amorphous In-Ga-Zn oxide (In:Ga:Zn = 2:1:1), Zn atom (bonded to 5 O; to 4 O without the defect; 3.25 Å from the defect) at an O vacancy holding two H (charge +2; as one H on metal and a hydroxyl; the missing O was bonded to 1 In, 1 Ga and 2 Zn; nearest metals In at 1.8 Å, Zn at 2.0 Å, Zn at 2.2 Å, Ga at 2.4 Å and Zn at 3.6 Å) by LAK on r2SCAN geometries (remark: such values missed their lab check; a learned potential made the glass; the sign means little, as η is near 1) -> quadrupole coupling C_Q of ⁶⁷Zn -27.5 MHz
bare Ru(0001), reaction Ru(chd)(CO)3 → Ru(chd)(CO)2* + CO* (Ru(chd)(CO)3 = tricarbonyl(1,3-cyclohexadiene)ruthenium) at a full inhibitor layer of acetic acid (bound by AcOH → C2H3O2* + ½ H2; 7.6 per nm²), 1.57 nm² cell by optB88-vdW//r2SCAN+rVV10 (remark: not checked against measurements; a surface atom is drawn up, over an unknown barrier; the inhibitors move aside, over an unknown barrier; the top may be a constrained point on the way into the layer) -> transition-state energy (relative to the separated reactants) 3.28 eV, shift of the transition-state energy by the inhibitor (inhibited less uninhibited surface, each at its best site) 6.51 eV
α-cristobalite SiO$_{2}$(101) surface with 4.9 Si-CH$_{3}$ groups per nm², C atom (bonded to 3 H and Al; one of 2 alike) of intact adsorbed AlMe2Cl, surface coverage 0.61 nm⁻² by PBEsol ΔSCF on r2SCAN+rVV10 geometries (remark: its lab check passed, but had no case like this) -> core-level C 1s binding energy (from the vacuum level of the adsorbate-free surface, calibrated to one measured line) 288.07 eV
monoclinic HfO$_{2}$, As replacing O, Wyckoff position 4e, coordinated by 3 Hf and 1 O at an average distance of 2.19 Å by HSE06 -> distance from the As atom to its nearest neighbour, O (charge +1) 1.97 Å, displacement of the As atom from the lattice site (charge +1) 1.34 Å, distance from the As atom to its nearest neighbour, Hf (charge -1) 2.45 Å, displacement of the As atom from the lattice site (charge -1) 0.97 Å